First-principles data

wurtzite AlN (P63mc), +2% uniaxial strain along [0001], other dimensions held
functional: PET-MAD-S 1.6 (machine-learned potential)
strain-induced change in total energy: 4.652 meV per atom
uniaxial tensile stress (negative in compression): 7.102 GPa

MgZn2Se3 (P3m1)
functional: MACE-MPA-0 (machine-learned potential)
C44: 18.35 GPa
Poisson's ratio (Voigt–Reuss–Hill average): 0.316
longitudinal sound velocity vl (polycrystalline): 4.352 km s⁻¹
transverse acoustic velocity vT in polycrystalline form: 2.259 km s⁻¹
Debye temperature from elastic constants: 257.9 K